Crystal & Case & Theory & Result \\
\hline
SiH$_{4}$ on the 2×1 reconstructed Si(100) surface terminated by one Cl per dimer atom & intact molecule, surface coverage 0.85 nm^-2 & r2SCAN+rVV10 & distortion energy of the surface on adsorption 0.00 eV; deformation energy of the adsorbate 0.00 eV; interaction term of the adsorption energy, with adsorbate and surface in their deformed geometries -0.13 eV; E$_{c}$^nl contribution to E$_{ads}$ -0.09 eV; ΔZPE_ads 0.02 eV; highest adsorbate harmonic frequency 2246 cm-1 \\
HF on fully dehydroxylated α-quartz SiO$_{2}$(0001), closed by siloxane bridges & intact molecule, surface coverage 0.70 nm^-2 & r2SCAN+rVV10 & distortion energy of the surface on adsorption 0.02 eV; deformation energy of the adsorbate 0.01 eV; interaction term of the adsorption energy, with adsorbate and surface in their deformed geometries -0.29 eV; E$_{c}$^nl contribution to E$_{ads}$ -0.06 eV; ΔZPE_ads 0.06 eV; highest adsorbate harmonic frequency 3882 cm-1 \\
GaEt3 adsorbed on hydroxylated monoclinic HfO2(-111), with 2.3 terminal OH and 2.3 bridging OH per nm² & intact molecule, surface coverage 0.76 nm^-2 & r2SCAN+rVV10 & distortion energy of the surface on adsorption 0.26 eV; deformation energy of the adsorbate 0.32 eV; interaction term of the adsorption energy, with adsorbate and surface in their deformed geometries -2.19 eV; E$_{c}$^nl contribution to E$_{ads}$ -0.62 eV \\
SiH$_{4}$ adsorbed on fluorinated α-Al$_{2}$O$_{3}$(0001) with 5.1 terminal F and 5.1 bridging F per nm² & intact molecule, surface coverage 0.73 nm^-2 & r2SCAN+rVV10 & distortion energy of the surface on adsorption 0.03 eV; deformation energy of the adsorbate 0.01 eV; interaction term of the adsorption energy, with adsorbate and surface in their deformed geometries -0.37 eV; E$_{c}$^nl contribution to E$_{ads}$ -0.16 eV; ΔZPE_ads 0.06 eV; highest adsorbate harmonic frequency 2266 cm-1 \\